{"formula": "Mg2Ga6Ge", "sg": "Immm, #71", "xc": "r2SCAN meta-GGA", "interband ε2 (0.5 eV)": 205, "interband ε2 (0.75 eV)": 119, "interband ε2 (1 eV)": 76, "interband ε2 (1.25 eV)": 59, "interband ε2 (1.5 eV)": 44, "interband ε2 (2 eV)": 27}
{"formula": "SrRuPF", "sg": "P4/nmm, #129", "xc": "r2SCAN meta-GGA", "interband ε2 (3 eV)": 7.9, "interband ε2 (5 eV)": 3.6}
{"formula": "CaLaPd5Ga2", "sg": "P4/mmm, #123", "xc": "r2SCAN meta-GGA", "interband ε2 (0.5 eV)": 39, "interband ε2 (0.75 eV)": 49, "interband ε2 (1 eV)": 35, "interband ε2 (1.25 eV)": 26, "interband ε2 (1.5 eV)": 19, "interband ε2 (2 eV)": 18}
{"formula": "Ba2PdIn4Ga3", "sg": "P-4m2, #115", "xc": "r2SCAN meta-GGA", "interband ε2 (3 eV)": 12, "interband ε2 (5 eV)": 5.3}
{"formula": "Ti5IrZn4", "sg": "P4/mmm, #123", "xc": "r2SCAN meta-GGA", "interband ε2 (3 eV)": 12, "interband ε2 (5 eV)": 6.3}
{"formula": "Ag3GeI2F6", "sg": "C2/m, #12", "xc": "r2SCAN meta-GGA", "interband ε2 (0.5 eV)": 6.6, "interband ε2 (0.75 eV)": 4.5, "interband ε2 (1 eV)": 2.0, "interband ε2 (1.25 eV)": 0.63, "interband ε2 (1.5 eV)": 0.74, "interband ε2 (2 eV)": 0.71}
{"formula": "Pt2AuIn", "sg": "I4/mmm, #139", "xc": "r2SCAN meta-GGA", "interband ε2 (3 eV)": 11, "interband ε2 (5 eV)": 6.1}
{"formula": "Ca2Pd5Cu2Ag", "sg": "P4/mbm, #127", "xc": "r2SCAN meta-GGA", "interband ε2 (3 eV)": 11, "interband ε2 (5 eV)": 4.9}
{"formula": "LaPdAuGa2", "sg": "P4/nmm", "xc": "r2SCAN meta-GGA", "interband ε2 (3 eV)": 7.6, "interband ε2 (5 eV)": 6.4}
{"formula": "Ca5Rh2Au", "sg": "I4/mcm, #140", "xc": "r2SCAN meta-GGA", "interband ε2 (0.5 eV)": 63, "interband ε2 (0.75 eV)": 45, "interband ε2 (1 eV)": 31, "interband ε2 (1.25 eV)": 20, "interband ε2 (1.5 eV)": 19, "interband ε2 (2 eV)": 14}
{"formula": "La3Ag4Si2", "sg": "C2/m", "xc": "r2SCAN meta-GGA", "interband ε2 (3 eV)": 8.1, "interband ε2 (5 eV)": 8.3}
{"formula": "Sc2Cu5Zn12", "sg": "R-3m, #166", "xc": "r2SCAN meta-GGA", "interband ε2 (3 eV)": 15, "interband ε2 (5 eV)": 5.7}